| Formula | System | Functional | ZPE(TS) − ZPE(adsorbed state) [eV] | Zero-point energy correction to the transition-state energy relative to the separated reactants [eV] | Zero-point vibrational energy (ZPVE) correction to the adsorption energy of the reactant before it reacts [eV] | ZPE correction to the reaction energy, separated reactants → product [eV] |
|---|---|---|---|---|---|---|
| otherwise H-saturated Si(110) | reaction Si2H6(g) → Si2H5* + H* (dissociative adsorption) at two bonded surface atoms (bare Si and bare Si), 1.25 nm² slab cell | r²SCAN+rVV10 | -0.01 | 0.03 | 0.04 | 0.07 |